| compound | symmetry | system | functional | result |
|---|---|---|---|---|
| Sn2YNaO6 | P4/mmm | - | r²SCAN | atomic volume 12.8 A^3/atom |
| Hf3Mn2Si4 | C2/m | biaxially strained by +2.25% in the (001) plane, cell otherwise fixed | r²SCAN | density of states N(E) averaged over approximately EF ± 0.2 eV 0.506 states/eV per atom; average of the two in-plane principal stresses (tension taken as positive) 8.455 GPa |